First-principles data

HSE06+D3 gives LiSbS [#129] a magnetic moment of 0.00 μB per atom.
r2SCAN meta-GGA gives Cu2ZnS3 [#194] (spin-restricted) a theoretical density of 4.54 g cm⁻³, a crystal binding energy relative to isolated atoms of 3.35 eV atom⁻¹ and an electronic DOS g(EF) of 0.158 per eV per atom.
r2SCAN meta-GGA predicts that MnCo10B3 [#225] has a volume per atom of 10.0 Å3/atom.
HSE06 hybrid DFT gives (CH7N4)(C3H2O5N5) [#2] a calculated Eg of 2.66 eV.